{"compound": "tetragonal RuSn₂", "space_group": "I4/mcm, tetragonal", "system": "(100) in-plane biaxial strain of -0.8%", "method": "HSE06", "calculated E_gap [eV]": 0.00}
{"compound": "rhombohedral Ba₂Li₃Ge", "space_group": "R3̄m, rhombohedral", "method": "r2SCAN", "remark": "doubtful: it relaxed to a cell whose proportions differ from the given one's by over 8%", "calculated E_gap [eV]": 0.00}
{"compound": "AuGaSeS", "space_group": "C2", "method": "r2SCAN", "calculated E_gap [eV]": 1.83}
{"compound": "tetragonal Zr₄GeSi", "space_group": "I422, tetragonal", "method": "HISS", "calculated E_gap [eV]": 0.00}
{"compound": "tetragonal TaMo₂CrN₂", "space_group": "P4mm, tetragonal", "method": "HSE06", "remark": "doubtful", "calculated E_gap [eV]": 0.00}
{"compound": "Ti2NbMoN4", "space_group": "P-6m2", "method": "HSE06", "calculated E_gap [eV]": 0.00}
{"compound": "orthorhombic BaPbLu₄O₈", "space_group": "Amm2, orthorhombic", "system": "(001)-plane biaxial strain: +3%, cell clamped out of plane", "method": "HSE06", "calculated E_gap [eV]": 4.11}
{"compound": "tetragonal Al₅As₂Sb₃", "space_group": "I4̄m2, tetragonal", "system": "(001) in-plane biaxial strain of -2%", "method": "r2SCANh", "calculated E_gap [eV]": 1.58}
{"compound": "monoclinic Cs₂NaInCl₄", "space_group": "P2/m, monoclinic", "method": "r2SCANh", "calculated E_gap [eV]": 3.71}
{"compound": "FeN2", "space_group": "Pnnm", "method": "HSE06", "calculated E_gap [eV]": 0.00}
{"compound": "trigonal Mo₂S₃Te", "space_group": "P3m1, trigonal", "method": "revTPSS", "calculated E_gap [eV]": 0.00}
{"compound": "hexagonal SrCu₂Al", "space_group": "P6₃/mmc, hexagonal", "method": "PBEsol", "calculated E_gap [eV]": 0.00}
{"compound": "In6P5As", "space_group": "P-4m2", "method": "HSE06", "calculated E_gap [eV]": 1.19}
{"compound": "trigonal AgLi₂LaP₂", "space_group": "P3̄m1, trigonal", "system": "uniaxial strain ∥ [0001]: +3%, transverse dimensions constant", "method": "HSE06", "remark": "doubtful: the k-points may have missed a band edge, or a crossing of bands", "calculated E_gap [eV]": 0.84}
{"compound": "orthorhombic CdZnSeTe", "space_group": "I2₁2₁2₁, orthorhombic", "system": "external pressure of 4 GPa", "method": "PBEsol", "calculated E_gap [eV]": 0.79}
{"compound": "Mg2GeO4", "space_group": "Imma", "system": "+1% uniaxial strain along [001]", "lab value": "Mg2GeO4 (spinel, Fd-3m): optical gap = 5.1 eV (film, spectroscopic ellipsometry)", "method": "LDA", "calculated E_gap [eV]": 3.08}
{"compound": "orthorhombic Ba₃CaS₄", "space_group": "Cmmm, orthorhombic", "method": "HSE06", "calculated E_gap [eV]": 3.08}
{"compound": "tetragonal Rb₂MgCdAs₂", "space_group": "P4̄m2, tetragonal", "system": "at the lattice parameters of K₂MgCdAs₂", "method": "PBEsol", "calculated E_gap [eV]": 0.63}
{"compound": "cubic magnesium silicide", "lab value": "band gap = 0.78 eV (antifluorite)", "method": "HSE06", "calculated E_gap [eV]": 0.57}
{"compound": "monoclinic IrSnTe", "space_group": "P2₁/c, monoclinic", "method": "HISS+SOC", "calculated E_gap [eV]": 0.65}
{"compound": "monoclinic PdGeS₄", "space_group": "P2/m, monoclinic", "system": "at the lattice parameters of PdGeSe₄", "method": "r2SCAN+rVV10", "calculated E_gap [eV]": 0.51}
{"compound": "Li2GeSe3", "space_group": "Imm2", "method": "HSE06", "calculated E_gap [eV]": 1.52}
{"compound": "trigonal Te₄AsP₃Cl₄", "space_group": "P3m1, trigonal", "method": "HISS+SOC", "calculated E_gap [eV]": 1.73}
{"compound": "TlSe-type InGaTe₂", "system": "(110)-plane biaxial strain: +2%, cell clamped out of plane", "method": "HSE06", "calculated E_gap [eV]": 0.37}